{"formula": "amorphous SiO2 slab bearing 4.1 OH per square nanometer of surface", "case": "band of the antisymmetric Si-O stretch of O bonded to two Si (one mode per cell) at the reacting site after the step O-H* + SiH3(NiPr2) → O-SiH3* + HNiPr2, lateral cell size 1.5 nm²", "xc": "PBEsol", "remark": "such values missed their lab check in r2SCAN+rVV10; one small patch, and a learned potential made the glass; the product may have lower forms", "wave number (harmonic) [cm⁻¹]": 1101}